First-principles data

Li₂Be₂MnAl₂O₇ (#156) by r²SCAN+U → shear modulus G 107 GPa, Young's modulus (Y) 263 GPa
P₂SeS₄ (#15) by r²SCAN → shear modulus G 5 GPa, Young's modulus (Y) 13 GPa
Mn3Co4Ge (I4/mmm) by r²SCAN → shear modulus G 116 GPa, Young's modulus (Y) 293 GPa
Sn₂Sb₂Te₅ (#164) by r²SCAN+rVV10 → shear modulus G 24 GPa, Young's modulus (Y) 58 GPa
Ca₅MgFe₄(CO₃)₁₂ (#2) by r²SCAN → shear modulus G 27 GPa, Young's modulus (Y) 70 GPa
ReO3-type aluminium trifluoride by r²SCAN → shear modulus G 84 GPa, Young's modulus (Y) 210 GPa
Mn₄CoGe (#131) by r²SCAN → shear modulus G 51 GPa, Young's modulus (Y) 131 GPa
RbAuBr₃ (#12) by r²SCAN+rVV10 → shear modulus G 6 GPa, Young's modulus (Y) 16 GPa
HfZr₂Ta₂Al₂Si (#63) by r²SCAN → shear modulus G 93 GPa, Young's modulus (Y) 231 GPa
Mn2O3 (R-3) by r²SCAN+U → shear modulus G 72 GPa, Young's modulus (Y) 190 GPa
AuIn₂Bi (#164) by r²SCAN+rVV10 → shear modulus G 19.7 GPa, Young's modulus (Y) 53.9 GPa
Mo₂Mn₃Ge (#194) by r²SCAN → shear modulus G 103 GPa, Young's modulus (Y) 257 GPa